1. the reaction Al(CH2CHCH2)Cl2* → Al(CH2CHCH2)Cl* + Cl* on Al-terminated NiAl(100): RPBE//rev-vdW-DF2 (remark: this method puts whole depositions too far uphill) ΔE_rxn (species adsorbed separately) -0.32 eV
2. H/Ge(100)-(2×1) with H-Ge-Ge-H dimers, etch step (*Ge)2(*GeH)Ge• + Cl2(g) → (*Ge)2(*GeH)GeCl + Cl(g) (the dangling bond taking Cl from Cl2), A_cell = 1.28 nm²: rev-vdW-DF2//r2SCAN+rVV10 (remark: not checked against measurements; other bonds change too; without the halogen atom's spin-orbit coupling) relative energy of the separated products (separated reactants = 0) -0.93 eV, ΔE (separated reactants → adsorbed products) -2.70 eV
3. the reaction SiH2(CH3)2* → SiH2CH3* + CH3* on Ni(111): optB88-vdW//rev-vdW-DF2 (remark: not checked against measurements) ΔE_rxn (species adsorbed separately) -1.14 eV
4. hydroxylated monoclinic-phase ZrO2(-111) at 4.5 bridging OH per nm², reaction O-H* + AlMe2(OiPr) → O-AlMe(OiPr)* + CH4 (first ligand exchange), A_cell = 1.33 nm²: rev-vdW-DF2//r2SCAN+rVV10 (remark: not checked against measurements) ΔE from infinitely separated reactants to infinitely separated products -3.69 eV, final-state energy with the by-product desorbed, referenced to the isolated reactants (best site found) -3.77 eV, energy of the adsorbed products relative to the separated reactants, prior to desorption -3.81 eV, volatile by-product desorption energy 0.11 eV
5. Al(CH3CH(CH2)CH3)2(a) + ZrBr4(a) → Al(CH3CH(CH2)CH3)2Br(a) + ZrBr3(a) on Al-terminated D023-ZrAl3 (110): r2SCAN+rVV10//rev-vdW-DF2 (remark: this method puts whole depositions too far uphill) ΔE_rxn (species adsorbed separately) 0.52 eV
6. CO2* → CO* + O* on Al-terminated RuAl(100) with 11.2 CO nm⁻² preadsorbed, slab cell with a surface area of 1.07 nm²: r2SCAN+rVV10//rev-vdW-DF2 (remark: not checked against measurements; an adsorbed state may be short-lived; the layer rearranges into a higher form than its reference, and a lower one may exist) ΔE_rxn (species adsorbed separately) 0.70 eV
7. decomposition of surface-bound SiI3OH to surface-bound SiI3 and OH on silicon-terminated Mo5Si3(110): optB88-vdW//rev-vdW-DF2 (remark: not checked against measurements; an adsorbed state has a lower form, perhaps behind a barrier) ΔE_rxn (species adsorbed separately) -1.05 eV
8. Si0.5Ge0.5(100)(2×1) with one Cl per dimer atom, etch step Cl(g) → Cl (on the site's own Ge), with none of the surface's bonds parted, though Ge-Ge is stretched to 3.0 Å (the first reaction of Cl• near the Ge-Si dimer bond of (*Ge)2(*SiCl)GeCl), initial-state d(Ge–Cl) = 2.16 Å, d(Ge–Ge) = 2.44, 2.45 Å, d(Ge–Si) = 2.47 Å, 1.22 nm² surface cell: rev-vdW-DF2//r2SCAN+rVV10 (remark: not checked against measurements; a structure isn't fully relaxed; its electronic state is in doubt; one random arrangement of the alloy; without the halogen atom's spin-orbit coupling) reaction energy referenced to the separated reactants -1.59 eV
9. reaction Si3H8* → SiH3SiH2SiH2* + H* on Si-terminated NbSi2(10-12) precovered with 7.8 CH3 per nm², slab cell with a surface area of 1.53 nm²: RPBE//rev-vdW-DF2 (remark: not checked against measurements; the surface itself rearranges; it may split as it lands; an adsorbed state may be short-lived; may include a further rebuilding of the surface) ΔE_rxn (species adsorbed separately) 0.42 eV
10. reaction SiH2I2* → SiH2I* + I* on Si-terminated TaSi2(10-12) precovered with 7.9 CH3 per nm², slab cell with a surface area of 1.53 nm²: r2SCAN+rVV10//rev-vdW-DF2 (remark: not checked against measurements; the surface itself rearranges; an adsorbed state may be short-lived; it may split as it lands; the layer rearranges into a higher form than its reference, and a lower one may exist; the layer has a lower arrangement that the search missed) ΔE_rxn (species adsorbed separately) -0.64 eV
11. SiF2CH3* dissociation into CH3* and SiF2* on Pt(111): rev-vdW-DF2 (remark: not checked against measurements) ΔE_rxn (species adsorbed separately) -0.40 eV
12. reaction Zr(CH3O)(MeCp)(CH3)* → Zr(MeCp)(CH3)* + CH3O* on Si-terminated ZrSi2(021) (axes c < a < b): r2SCAN+rVV10//rev-vdW-DF2 (remark: this method puts whole depositions too far uphill) ΔE_rxn (species adsorbed separately) -0.31 eV
13. β-Si3N4(0001) with 6.0 NH2 and 6.0 NH per nm², etch step (*N)2(*NH)Si(CH3) + HCl(g) → (*N)2(*NH)SiCl + CH4(g) (HCl replacing CH3), 1.50 nm² cell: HSE06-D3(BJ)//r2SCAN+rVV10 (remark: not checked against measurements) relative energy of the separated products (separated reactants = 0) -1.27 eV, ΔE (separated reactants → adsorbed products) -1.42 eV, desorption energy E_des of the volatile product 0.15 eV
14. H2O* dissociation into OH* + H* on the Ru(0001) surface at an acac coverage of 2.5 nm⁻², 1.59 nm² cell, acac: acetylacetonate: r2SCAN+rVV10//rev-vdW-DF2 (remark: not checked against measurements) ΔE_rxn (species adsorbed separately) 0.02 eV
15. chlorine loss from adsorbed SiBr2Cl (SiBr2Cl* → SiBr2* + Cl*) on the Mo/Si-terminated (110) slab of tetragonal MoSi2: r2SCAN+rVV10//rev-vdW-DF2 (remark: not checked against measurements) ΔE_rxn (species adsorbed separately) -0.22 eV
16. the reaction cyclo[CH(SiCl2)CHCHCHCH]* → (Cp)* + SiCl2* on Si/Ti-terminated C54-TiSi2(131) (axes a < b < c): r2SCAN+rVV10//rev-vdW-DF2 (remark: not checked against measurements) ΔE_rxn (species adsorbed separately) -1.38 eV
17. CHCCHO* + O* → CHCCO* + OH* step on the (100) surface of Rh: optB88-vdW//rev-vdW-DF2 (remark: not checked against measurements) ΔE_rxn (species adsorbed separately) -0.07 eV
18. the reaction CH3* → CH2* + H* on Ni/Si-terminated NiSi(111) precovered with 5.2 CH3 per nm², 1.16 nm² cell: r2SCAN+rVV10//rev-vdW-DF2 (remark: not checked against measurements; the layer rearranges into a higher form than its reference, and a lower one may exist) ΔE_rxn (species adsorbed separately) 0.30 eV
19. bare GaAs(110), etch step (*As)2(*AsBr)GaBr → the surface without it + GaBr(g) (GaBr leaving; once the site has reacted with 1 Br2), 1.35 nm² cell: r2SCAN+rVV10 (remark: not checked against measurements; it's only for a move to another site) reaction energy to the pre-desorption adsorbed state 1.53 eV
20. hydrogenated amorphous silicon carbide (SiC:H) with 42% H (modelled as Si40C44H60), reaction Si-C + CH3OH → Si-OCH3 + H-C of one molecule with one Si-C bond, at one 1.91 Å bond picked for a low transition state, with the attacked Si bonded to 1 H and 3 C, and the leaving C to 1 H and 3 Si at angles of 101°, 103° and 131° to the bond: r2SCAN on r2SCAN+rVV10 geometries (remark: the same calculation in r2SCAN+rVV10 missed its lab check on reaction energies; the glass is a bond-switching model) ΔEr with respect to the isolated gas molecule and the empty glass host (exothermic if < 0) -0.95 eV
21. F-covered monoclinic HfO2(-111), 18.3 F atoms/nm², ligand transfer F* + SiCl(CH3)3 → Cl* + SiF(CH3)3, which hands Cl to a top Hf atom (originally bonded to 5 F and 3 O), 1.31 nm² slab cell: RPBE//r2SCAN+rVV10 (remark: not checked against measurements; a surface atom is also pulled from its site; the product has a lower form; the starting site has a lower form; the surface is metastable, as it has a lower form) ΔEr from isolated reactants to desorbed products -0.73 eV, ΔE_des of the gaseous product -1.25 eV
22. surface reaction SiHCl3_ads → SiCl3_ads + H_ads on Ti5Si3(0001), Si/Ti termination: optB88-vdW//rev-vdW-DF2 (remark: not checked against measurements; the program warned about an electronic state) ΔE_rxn (species adsorbed separately) -1.39 eV
23. the reaction CH3CH2OH* → CH2CH2OH* + H* on Mo(110) precovered with 1.1 PhMe per nm², 1.75 nm² cell: r2SCAN+rVV10//rev-vdW-DF2 (remark: not checked against measurements) ΔE_rxn (species adsorbed separately) -0.66 eV
24. reaction Al(dmap)(CH3)* → Al(dmap)* + CH3* on Al/Cu-terminated η2-CuAl(001) (axes b < c < a), dmap: 1-dimethylamino-2-propoxide: r2SCAN+rVV10//rev-vdW-DF2 (remark: this method puts whole depositions too far uphill) ΔE_rxn (species adsorbed separately) -0.10 eV